Computed values

Crystal; System; Theory; Remark; Result
In₂O₃ in the amorphous phase; "O atom (bonded to 4 In; 3.34 Å from the defect) at interstitial H (charge -1; as a hydroxyl; nearest metals In at 2.6 Å, In at 2.7 Å, In at 2.7 Å, In at 2.9 Å and In at 2.9 Å)"; HSE06 on r²SCAN geometries; "such values missed their lab check; a learned potential made the glass; metals trap two of the electrons, and in HSE06 such forms are almost never as stable as charge +1; includes a lasting rearrangement of the glass"; ¹⁷O quadrupole coupling C_Q (eQV_zz/h) 2.22 MHz
amorphous oxide with a metal composition of In:Ga:Zn = 2:1:3; "O atom (bonded to 1 In, 1 Ga and 2 Zn; 3.84 Å from the defect) at interstitial H (charge +1; as a hydroxyl; nearest metals In at 2.5 Å, In at 2.7 Å, In at 2.8 Å, Zn at 2.9 Å and Zn at 3.1 Å)"; r²SCAN; "such values missed their lab check; a learned potential made the glass; the sign means little, as η is near 1"; "¹⁷O quadrupole coupling C_Q (eQV_zz/h) -2.67 MHz; quadrupolar asymmetry 0.94"
amorphous ternary oxide containing gallium and zinc in a mole ratio of 5 to 1; "O atom (bonded to 2 Ga and 1 Zn; 3.07 Å from the defect) at interstitial H (charge -1; as a hydroxyl; nearest metals Ga at 2.4 Å, Ga at 2.5 Å, Ga at 2.5 Å, Ga at 2.6 Å and Zn at 2.6 Å)"; r²SCAN; "such values missed their lab check; a learned potential made the glass; metals trap two of the electrons; includes a lasting rearrangement of the glass"; "¹⁷O quadrupole coupling C_Q (eQV_zz/h) 4.96 MHz; quadrupolar asymmetry 0.46"
amorphous ternary oxide containing indium and gallium in a mole ratio of 1 to 5; "O atom (bonded to 3 Ga; 2.68 Å from the defect) at an O vacancy with two H 3.9 and 4.1 Å away (charge 0; as two H on metals; the missing O was bonded to 3 Ga; the metals nearest to the vacant site are Ga at 2.1 Å, Ga at 2.1 Å, Ga at 2.8 Å, Ga at 2.9 Å and Ga at 2.9 Å)"; HSE06 on r²SCAN geometries; "such values missed their lab check; a learned potential made the glass; includes a lasting rearrangement of the glass"; ¹⁷O quadrupole coupling C_Q (eQV_zz/h) 5.87 MHz
amorphous oxide with a metal composition of In:Ga:Zn = 2:3:1; "O atom (bonded to 2 Ga and 1 Zn; 3.03 Å from the defect) at interstitial H (charge -1; as H on metal; nearest metals Zn at 1.7 Å, Zn at 2.0 Å, In at 2.4 Å, In at 2.8 Å and Ga at 3.6 Å)"; HSE06 on r²SCAN geometries; "such values missed their lab check; a learned potential made the glass; usually not the lowest form at this charge; includes a lasting rearrangement of the glass"; ¹⁷O quadrupole coupling C_Q (eQV_zz/h) 4.62 MHz
amorphous In-Ga-Zn oxide (In:Ga:Zn = 2:1:1); "O atom (bonded to 2 In and 1 Ga; 2.51 Å from the defect) at an O vacancy holding one H (charge -1; as H on metal; the missing O was bonded to 1 In, 1 Ga and 1 Zn; nearest metals Ga at 1.5 Å, In at 1.9 Å, Zn at 2.4 Å, Ga at 3.4 Å and Ga at 3.6 Å)"; LAK on r²SCAN geometries; "such values missed their lab check; a learned potential made the glass; it may ionize in a larger cell; metals trap two of the electrons, and in HSE06 such forms are almost never as stable as charge +1"; ¹⁷O quadrupole coupling C_Q (eQV_zz/h) 2.33 MHz
Ga₂O₃ in the amorphous phase; "O atom (bonded to 3 Ga; 2.43 Å from the defect) at an O vacancy holding two H (charge +2; as one H on metal and a hydroxyl; the missing O was bonded to 3 Ga; nearest metals Ga at 1.9 Å, Ga at 2.3 Å, Ga at 2.5 Å, Ga at 2.7 Å and Ga at 2.9 Å)"; r²SCAN; "such values missed their lab check; a learned potential made the glass"; "¹⁷O quadrupole coupling C_Q (eQV_zz/h) 4.99 MHz; quadrupolar asymmetry 0.53"
amorphous ternary oxide containing indium and zinc in a mole ratio of 2 to 1; O atom (bonded to 3 In and 1 Zn at 2.10 to 2.22 Å), defect-free, quenched sample 3; LAK on r²SCAN geometries; "such values missed their lab check; a learned potential made the glass"; ¹⁷O quadrupole coupling C_Q (eQV_zz/h) -2.13 MHz
amorphous oxide with a metal composition of In:Ga:Zn = 1:1:4; "O atom (bonded to 1 In and 3 Zn; 2.92 Å from the defect) at an O vacancy holding two H (charge 0; as two H on metals; the missing O was bonded to 2 In and 2 Zn; nearest metals In at 2.0 Å, Zn at 2.1 Å, Zn at 2.2 Å, In at 2.9 Å and Ga at 3.1 Å)"; HSE06 on r²SCAN geometries; "such values missed their lab check; a learned potential made the glass"; ¹⁷O quadrupole coupling C_Q (eQV_zz/h) 2.48 MHz
amorphous ternary oxide containing gallium and zinc in a mole ratio of 1 to 2; "O atom (neighbours Ga at 1.84 Å (which has 4 O), Zn at 1.91 Å (3 O), Zn at 1.92 Å (4 O); 3.41 Å from the defect) at an O vacancy (charge +2; the missing O was bonded to 1 Ga and 3 Zn; nearest metals Zn at 2.3 Å, Zn at 2.8 Å, Zn at 3.3 Å, Zn at 3.3 Å and Zn at 3.6 Å)"; LAK on r²SCAN geometries; "such values missed their lab check; a learned potential made the glass; includes a lasting rearrangement of the glass"; "¹⁷O quadrupole coupling C_Q (eQV_zz/h) 4.85 MHz; quadrupolar asymmetry 0.27"
amorphous ternary oxide containing indium and gallium in a mole ratio of 1 to 2; "O atom (bonded to 3 Ga; to 4 Ga without the defect; 2.91 Å from the defect) at interstitial H (charge -1; as a hydroxyl; nearest metals Ga at 2.4 Å, In at 2.6 Å, Ga at 2.7 Å, Ga at 2.8 Å and Ga at 3.1 Å)"; HSE06 on r²SCAN geometries; "such values missed their lab check; a learned potential made the glass; metals trap two of the electrons, and in HSE06 such forms are almost never as stable as charge +1; includes a lasting rearrangement of the glass"; ¹⁷O quadrupole coupling C_Q (eQV_zz/h) 4.86 MHz
amorphous ternary oxide containing indium and zinc in a mole ratio of 1 to 2; "O atom (bonded to 2 In and 2 Zn; 3.00 Å from the defect) at interstitial H (charge -1; as H on metal; nearest metals Zn at 1.7 Å, Zn at 1.8 Å, In at 2.9 Å, Zn at 3.0 Å and Zn at 3.2 Å)"; LAK on r²SCAN geometries; "such values missed their lab check; a learned potential made the glass; usually not the lowest form at this charge"; ¹⁷O quadrupole coupling C_Q (eQV_zz/h) 2.19 MHz
amorphous In-Ga oxide (In:Ga = 1:1); "O atom (bonded to 1 In and 2 Ga; 2.66 Å from the defect) at two interstitial H from a split H2 (charge 0; as one H on metal and a hydroxyl; the metals nearest to either H are In at 1.8 Å, Ga at 2.3 Å, In at 2.7 Å, In at 2.7 Å and In at 2.8 Å)"; r²SCAN; "such values missed their lab check; a learned potential made the glass"; "¹⁷O quadrupole coupling C_Q (eQV_zz/h) 5.92 MHz; quadrupolar asymmetry 0.56"
amorphous oxide with a metal composition of In:Ga:Zn = 2:1:2; "O atom (bonded to 1 Ga and 2 Zn; to 1 Ga and 3 Zn without the defect; 3.25 Å from the defect) at an O vacancy (charge +2; the missing O was bonded to 1 In, 1 Ga and 1 Zn; nearest metals Ga at 1.9 Å, Zn at 2.0 Å, In at 2.6 Å, Ga at 3.3 Å and Ga at 3.3 Å)"; r²SCAN; "such values missed their lab check; a learned potential made the glass; includes a lasting rearrangement of the glass"; "¹⁷O quadrupole coupling C_Q (eQV_zz/h) -4.17 MHz; quadrupolar asymmetry 0.76"
amorphous ternary oxide containing indium and gallium in a mole ratio of 2 to 1; "O atom (of a hydroxyl; neighbours In at 2.13 Å (which has 6 O), In at 2.16 Å (6 O); H at 0.985 Å; 0.98 Å from the defect) at interstitial H (charge +1; as a hydroxyl; nearest metals In at 2.5 Å, In at 2.6 Å, In at 2.7 Å, In at 2.7 Å and Ga at 3.2 Å)"; LAK on r²SCAN geometries; "such values missed their lab check; a learned potential made the glass"; "¹⁷O quadrupole coupling C_Q (eQV_zz/h) -5.86 MHz; quadrupolar asymmetry 0.48"
amorphous oxide with a metal composition of In:Ga:Zn = 3:1:1; "O atom (bonded to 2 In and 1 Ga; 2.83 Å from the defect) at an O vacancy (charge 0; the missing O was bonded to 1 In and 2 Ga; nearest metals In at 1.5 Å, Ga at 1.6 Å, Ga at 2.4 Å, Zn at 2.7 Å and In at 3.4 Å)"; LAK on r²SCAN geometries; "such values missed their lab check; a learned potential made the glass"; ¹⁷O quadrupole coupling C_Q (eQV_zz/h) 4.01 MHz
amorphous oxide with a metal composition of In:Ga:Zn = 1:2:1; "O atom (bonded to 2 Ga and 2 Zn; 2.74 Å from the defect) at an O vacancy holding one H (charge +1; as H on metal; the missing O was bonded to 2 Ga and 1 Zn; nearest metals Ga at 1.6 Å, Zn at 2.6 Å, Ga at 2.7 Å, Ga at 2.9 Å and Ga at 3.1 Å)"; LAK on r²SCAN geometries; "such values missed their lab check; a learned potential made the glass"; ¹⁷O quadrupole coupling C_Q (eQV_zz/h) 1.50 MHz
amorphous ternary oxide containing indium and zinc in a mole ratio of 1 to 1; O atom (bonded to 3 In and 1 Zn at 2.06 to 2.30 Å), defect-free, quenched sample 6; r²SCAN with semicore states; "such values missed their lab check; a learned potential made the glass"; ¹⁷O quadrupole coupling C_Q (eQV_zz/h) -1.86 MHz
amorphous In-Ga-Zn oxide (In:Ga:Zn = 1:1:2); "O atom (bonded to 1 In, 1 Ga and 2 Zn; 3.87 Å from the defect) at interstitial H (charge +1; as a hydroxyl; nearest metals Zn at 2.4 Å, Zn at 2.6 Å, Ga at 2.6 Å, In at 2.8 Å and Ga at 2.8 Å)"; HSE06 on r²SCAN geometries; "such values missed their lab check; a learned potential made the glass"; ¹⁷O quadrupole coupling C_Q (eQV_zz/h) 3.53 MHz
amorphous oxide with a metal composition of In:Ga:Zn = 10:1:1; O atom (bonded to 3 In at 2.01 to 2.11 Å), defect-free, quenched sample 7; LAK on r²SCAN geometries; "such values missed their lab check; a learned potential made the glass"; ¹⁷O quadrupole coupling C_Q (eQV_zz/h) -1.83 MHz
amorphous oxide with a metal composition of In:Ga:Zn = 3:2:1; O atom (bonded to 2 In, 1 Ga and 1 Zn at 1.86 to 2.48 Å), defect-free, quenched sample 8; LAK on r²SCAN geometries; "such values missed their lab check; a learned potential made the glass; the sign means little, as η is near 1"; ¹⁷O quadrupole coupling C_Q (eQV_zz/h) -3.52 MHz
amorphous oxide with a metal composition of In:Ga:Zn = 5:1:6; "O atom (bonded to 1 In and 3 Zn; 2.88 Å from the defect) at an O vacancy (charge +2; the missing O was bonded to 2 In and 2 Zn; nearest metals Zn at 2.1 Å, In at 2.2 Å, In at 2.6 Å, Zn at 2.8 Å and Zn at 3.1 Å)"; LAK on r²SCAN geometries; "such values missed their lab check; a learned potential made the glass"; ¹⁷O quadrupole coupling C_Q (eQV_zz/h) 3.10 MHz
amorphous oxide with a metal composition of In:Ga:Zn = 4:1:1; "O atom (bonded to 4 In; 3.94 Å from the defect) at an O vacancy with one H 4.0 Å away (charge -1; as H on metal; the missing O was bonded to 4 In; the metals nearest to the vacant site are In at 1.7 Å, In at 1.9 Å, In at 2.0 Å, Zn at 3.7 Å and Ga at 3.8 Å)"; r²SCAN; "such values missed their lab check; a learned potential made the glass; metals trap two of the electrons, and in HSE06 such forms are almost never as stable as charge +1"; "¹⁷O quadrupole coupling C_Q (eQV_zz/h) -1.74 MHz; quadrupolar asymmetry 0.80"
amorphous In-Zn oxide (In:Zn = 1:3); "O atom (bonded to 1 In and 3 Zn; 2.88 Å from the defect) at interstitial H (charge -1; as a hydroxyl; nearest metals Zn at 2.4 Å, Zn at 2.7 Å, Zn at 2.7 Å, In at 2.8 Å and In at 2.9 Å)"; HSE06 on r²SCAN geometries; "such values missed their lab check; a learned potential made the glass; it may ionize in a larger cell; metals trap two of the electrons, and in HSE06 such forms are almost never as stable as charge +1; includes a lasting rearrangement of the glass"; ¹⁷O quadrupole coupling C_Q (eQV_zz/h) -2.16 MHz
amorphous ternary oxide containing gallium and zinc in a mole ratio of 1 to 1; "O atom (neighbours Ga at 1.83 Å (which has 4 O), Ga at 1.85 Å (3 O), Zn at 1.99 Å (4 O); 3.44 Å from the defect) at an O vacancy holding one H (charge -1; as H on metal; the missing O was bonded to 2 Ga and 1 Zn; nearest metals Ga at 1.4 Å, Ga at 2.0 Å, Zn at 2.0 Å, Ga at 3.3 Å and Ga at 3.5 Å)"; r²SCAN; "such values missed their lab check; a learned potential made the glass; metals trap two of the electrons; includes a lasting rearrangement of the glass"; "¹⁷O quadrupole coupling C_Q (eQV_zz/h) 3.93 MHz; quadrupolar asymmetry 0.17"
amorphous In-Ga-Zn oxide (In:Ga:Zn = 1:4:1); "O atom (bonded to 1 In, 1 Ga and 1 Zn; 2.55 Å from the defect) at interstitial H (charge +1; as a hydroxyl; nearest metals Ga at 2.3 Å, Zn at 2.4 Å, Zn at 2.4 Å, Ga at 2.7 Å and Ga at 3.0 Å)"; LAK on r²SCAN geometries; "such values missed their lab check; a learned potential made the glass"; ¹⁷O quadrupole coupling C_Q (eQV_zz/h) 5.11 MHz
amorphous ternary oxide containing gallium and zinc in a mole ratio of 2 to 1; "O atom (bonded to 2 Ga and 1 Zn; 3.00 Å from the defect) at an O vacancy (charge 0; the missing O was bonded to 2 Ga and 1 Zn; nearest metals Ga at 1.4 Å, Ga at 1.7 Å, Zn at 2.1 Å, Ga at 3.5 Å and Ga at 3.8 Å)"; LAK on r²SCAN geometries; "such values missed their lab check; a learned potential made the glass"; ¹⁷O quadrupole coupling C_Q (eQV_zz/h) 4.82 MHz
amorphous In-Ga-Zn oxide (In:Ga:Zn = 1:3:2); "O atom (bonded to 1 In, 1 Ga and 2 Zn; 2.93 Å from the defect) at an O vacancy (charge 0; the missing O was bonded to 1 In and 2 Ga; nearest metals Ga at 1.6 Å, Ga at 1.8 Å, In at 2.5 Å, Ga at 3.0 Å and Zn at 3.2 Å)"; HSE06 on r²SCAN geometries; "such values missed their lab check; a learned potential made the glass; the sign means little, as η is near 1"; ¹⁷O quadrupole coupling C_Q (eQV_zz/h) -2.25 MHz
amorphous InGaZnO4 of low density (5.24 g/cm³); "O atom (bonded to 3 In; 2.96 Å from the defect) at an O vacancy with one H 3.7 Å away (charge -1; as H on metal; the missing O was bonded to 1 In and 2 Zn; the metals nearest to the vacant site are In at 1.7 Å, Zn at 1.8 Å, Zn at 1.9 Å, Zn at 2.5 Å and Zn at 3.2 Å)"; HSE06 on r²SCAN geometries; "such values missed their lab check; a learned potential made the glass; metals trap two of the electrons, and in HSE06 such forms are almost never as stable as charge +1"; ¹⁷O quadrupole coupling C_Q (eQV_zz/h) 5.29 MHz
amorphous In-Ga oxide (In:Ga = 3:1); "O atom (bonded to 4 In; 2.47 Å from the defect) at an O vacancy with one H 2.3 Å away (charge -1; as H on metal; the missing O was bonded to 3 In; the metals nearest to the vacant site are In at 1.3 Å, In at 2.0 Å, In at 2.5 Å, In at 3.7 Å and In at 3.8 Å)"; LAK on r²SCAN geometries; "such values missed their lab check; a learned potential made the glass; the structure isn't a minimum in HSE06; it may ionize in a larger cell; metals trap two of the electrons, and in HSE06 such forms are almost never as stable as charge +1"; ¹⁷O quadrupole coupling C_Q (eQV_zz/h) 2.35 MHz
amorphous Ga-Zn oxide (Ga:Zn = 1:5); "O atom (bonded to 1 Ga and 3 Zn; 3.26 Å from the defect) at interstitial H (charge -1; as H on metal; nearest metals Zn at 1.6 Å, Ga at 2.6 Å, Zn at 2.7 Å, Zn at 3.0 Å and Ga at 3.0 Å)"; LAK on r²SCAN geometries; "such values missed their lab check; a learned potential made the glass; usually not the lowest form at this charge; includes a lasting rearrangement of the glass"; ¹⁷O quadrupole coupling C_Q (eQV_zz/h) 2.57 MHz
amorphous In-Ga-Zn oxide (In:Ga:Zn = 5:1:3); "O atom (bonded to 3 In and 1 Zn; 3.58 Å from the defect) at interstitial H (charge -1; as H on metal; nearest metals Zn at 1.7 Å, In at 1.9 Å, In at 2.7 Å, In at 3.3 Å and Ga at 3.3 Å)"; LAK on r²SCAN geometries; "such values missed their lab check; a learned potential made the glass; usually not the lowest form at this charge"; ¹⁷O quadrupole coupling C_Q (eQV_zz/h) 1.53 MHz